First-principles data

Compound & Space group & Theory & Result \\
\hline
PbIn2I2Br2 & C2/m, #12 & r2SCAN + SOC & spin splitting ΔE_VB 0.00 meV; spin-splitting parameter α of the valence band 0.00 eV Å; spin-orbit-induced spin splitting in the conduction band 0.00 meV; conduction-band spin-splitting coefficient α 0.00 eV Å \\
Rb3Cd2ZnF9 & P-3m1, #164 & r2SCAN + SOC & spin splitting ΔE_VB 0.00 meV; spin-splitting parameter α of the valence band 0.00 eV Å; spin-orbit-induced spin splitting in the conduction band 0.00 meV; conduction-band spin-splitting coefficient α 0.00 eV Å \\
In2Se3 & Imm2, #44 & r2SCAN + SOC & spin splitting ΔE_VB 0.00 meV; spin-orbit-induced spin splitting in the conduction band 0.00 meV; conduction-band spin-splitting coefficient α 0.09 eV Å \\
Na3Cd3ReO8 & R-3m & r2SCAN + SOC & spin splitting ΔE_VB 0.00 meV; spin-splitting parameter α of the valence band 0.00 eV Å; spin-orbit-induced spin splitting in the conduction band 0.00 meV; conduction-band spin-splitting coefficient α 0.00 eV Å \\
C10H9NO4 & P-1, #2 & r2SCAN + SOC & spin splitting ΔE_VB 0.00 meV; spin-splitting parameter α of the valence band 0.00 eV Å; spin-orbit-induced spin splitting in the conduction band 0.00 meV; conduction-band spin-splitting coefficient α 0.00 eV Å \\
Co2O3 & Pbca, #61 & r2SCAN + SOC & spin splitting ΔE_VB 0.00 meV; spin-splitting parameter α of the valence band 0.00 eV Å; spin-orbit-induced spin splitting in the conduction band 0.00 meV; conduction-band spin-splitting coefficient α 0.00 eV Å \\
RaBiO2Br & Cmcm & r2SCAN + SOC & spin splitting ΔE_VB 0.00 meV; spin-splitting parameter α of the valence band 0.00 eV Å; spin-orbit-induced spin splitting in the conduction band 0.00 meV; conduction-band spin-splitting coefficient α 0.00 eV Å \\
Cs2CdI2Cl2 & I4/mmm & r2SCAN + SOC & spin splitting ΔE_VB 0.00 meV; spin-splitting parameter α of the valence band 0.00 eV Å; spin-orbit-induced spin splitting in the conduction band 0.00 meV; conduction-band spin-splitting coefficient α 0.00 eV Å \\
CeTiO4 & P2/c & r2SCAN + SOC & spin splitting ΔE_VB 0.00 meV; spin-splitting parameter α of the valence band 0.00 eV Å; spin-orbit-induced spin splitting in the conduction band 0.00 meV; conduction-band spin-splitting coefficient α 0.00 eV Å \\
SiSe2 & I-42d, #122 & r2SCAN + SOC & spin splitting ΔE_VB 24 meV; spin-splitting parameter α of the valence band 0.33 eV Å; spin-orbit-induced spin splitting in the conduction band 6 meV \\
K3PaSi2O8 & P-3m1, #164 & r2SCAN + SOC & spin splitting ΔE_VB 0.00 meV; spin-splitting parameter α of the valence band 0.00 eV Å; spin-orbit-induced spin splitting in the conduction band 0.00 meV; conduction-band spin-splitting coefficient α 0.00 eV Å \\
LiHfNiAl & F-43m, #216 & r2SCAN + SOC & spin splitting ΔE_VB 91 meV; spin-orbit-induced spin splitting in the conduction band 0.00 meV; conduction-band spin-splitting coefficient α 0.12 eV Å \\
SrCuN & C2/c & r2SCAN + SOC & spin splitting ΔE_VB 0.00 meV; spin-splitting parameter α of the valence band 0.00 eV Å; spin-orbit-induced spin splitting in the conduction band 0.00 meV; conduction-band spin-splitting coefficient α 0.00 eV Å \\
Ba4RhNBr2 & P2/m, #10 & r2SCAN + SOC & spin splitting ΔE_VB 0.00 meV; spin-splitting parameter α of the valence band 0.00 eV Å; spin-orbit-induced spin splitting in the conduction band 0.00 meV; conduction-band spin-splitting coefficient α 0.00 eV Å \\
CaMoO4 & C2/m, #12 & r2SCAN + SOC & spin splitting ΔE_VB 0.00 meV; spin-splitting parameter α of the valence band 0.00 eV Å; spin-orbit-induced spin splitting in the conduction band 0.00 meV; conduction-band spin-splitting coefficient α 0.00 eV Å \\
K2ZnGeS4 & I-4, #82 & r2SCAN + SOC & spin splitting ΔE_VB 0.00 meV; spin-splitting parameter α of the valence band 0.05 eV Å; spin-orbit-induced spin splitting in the conduction band 0.00 meV \\
KScSiSe4 & P2_1/m, #11 & r2SCAN + SOC & spin splitting ΔE_VB 0.00 meV; spin-splitting parameter α of the valence band 0.00 eV Å; spin-orbit-induced spin splitting in the conduction band 0.00 meV; conduction-band spin-splitting coefficient α 0.00 eV Å \\
Ca3PbTe4 & Cmmm, #65 & r2SCAN + SOC & spin splitting ΔE_VB 0.00 meV; spin-splitting parameter α of the valence band 0.00 eV Å; spin-orbit-induced spin splitting in the conduction band 0.00 meV; conduction-band spin-splitting coefficient α 0.00 eV Å \\
Cs2NaAsF6 & Fm-3m & r2SCAN + SOC & spin splitting ΔE_VB 0.00 meV; spin-splitting parameter α of the valence band 0.00 eV Å; spin-orbit-induced spin splitting in the conduction band 0.00 meV; conduction-band spin-splitting coefficient α 0.00 eV Å \\
K5PaS5 & C2/m & r2SCAN + SOC & spin splitting ΔE_VB 0.00 meV; spin-splitting parameter α of the valence band 0.00 eV Å; spin-orbit-induced spin splitting in the conduction band 0.00 meV; conduction-band spin-splitting coefficient α 0.00 eV Å \\
C5H7N11O6 & P-1, #2 & r2SCAN + SOC & spin splitting ΔE_VB 0.00 meV; spin-splitting parameter α of the valence band 0.00 eV Å; spin-orbit-induced spin splitting in the conduction band 0.00 meV; conduction-band spin-splitting coefficient α 0.00 eV Å \\
Cs3Ge2Cl7 & I4/mmm, #139 & r2SCAN + SOC & spin splitting ΔE_VB 0.00 meV; spin-splitting parameter α of the valence band 0.00 eV Å; spin-orbit-induced spin splitting in the conduction band 0.00 meV; conduction-band spin-splitting coefficient α 0.00 eV Å \\
Rb6TeO6 & R-3, #148 & r2SCAN + SOC & spin splitting ΔE_VB 0.00 meV; spin-splitting parameter α of the valence band 0.00 eV Å; spin-orbit-induced spin splitting in the conduction band 0.00 meV; conduction-band spin-splitting coefficient α 0.00 eV Å \\
BaSbTe2F & P4/nmm, #129 & r2SCAN + SOC & spin splitting ΔE_VB 0.00 meV; spin-splitting parameter α of the valence band 0.00 eV Å; spin-orbit-induced spin splitting in the conduction band 0.00 meV; conduction-band spin-splitting coefficient α 0.00 eV Å \\
RbScPb & P4/nmm, #129 & r2SCAN + SOC & spin splitting ΔE_VB 0.00 meV; spin-splitting parameter α of the valence band 0.00 eV Å; spin-orbit-induced spin splitting in the conduction band 0.00 meV; conduction-band spin-splitting coefficient α 0.00 eV Å \\
Pb5V3O12F & P63/m & r2SCAN + SOC & spin splitting ΔE_VB 0.00 meV; spin-splitting parameter α of the valence band 0.00 eV Å; spin-orbit-induced spin splitting in the conduction band 0.00 meV; conduction-band spin-splitting coefficient α 0.00 eV Å \\
BaZrS3 & C2/m, #12 & r2SCAN + SOC & spin splitting ΔE_VB 0.00 meV; spin-splitting parameter α of the valence band 0.00 eV Å; spin-orbit-induced spin splitting in the conduction band 0.00 meV; conduction-band spin-splitting coefficient α 0.00 eV Å \\
Na3PaO4 & Cmmm, #65 & r2SCAN + SOC & spin splitting ΔE_VB 0.00 meV; spin-splitting parameter α of the valence band 0.00 eV Å; spin-orbit-induced spin splitting in the conduction band 0.00 meV; conduction-band spin-splitting coefficient α 0.00 eV Å \\
Ba2SrWO6 & P2_1/c, #14 & r2SCAN + SOC & spin splitting ΔE_VB 0.00 meV; spin-splitting parameter α of the valence band 0.00 eV Å; spin-orbit-induced spin splitting in the conduction band 0.00 meV; conduction-band spin-splitting coefficient α 0.00 eV Å \\
SrCaMgSbP & Cmc2_1, #36 & r2SCAN + SOC & spin splitting ΔE_VB 27 meV; spin-splitting parameter α of the valence band 0.67 eV Å; spin-orbit-induced spin splitting in the conduction band 0.00 meV \\
Ag7Zr6F31 & R-3 & r2SCAN + SOC & spin splitting ΔE_VB 0.00 meV; spin-splitting parameter α of the valence band 0.00 eV Å; spin-orbit-induced spin splitting in the conduction band 0.00 meV; conduction-band spin-splitting coefficient α 0.00 eV Å \\
Na2Lu(CO3)(PO4) & P2_1/m, #11 & r2SCAN + SOC & spin splitting ΔE_VB 0.00 meV; spin-splitting parameter α of the valence band 0.00 eV Å; spin-orbit-induced spin splitting in the conduction band 0.00 meV; conduction-band spin-splitting coefficient α 0.00 eV Å \\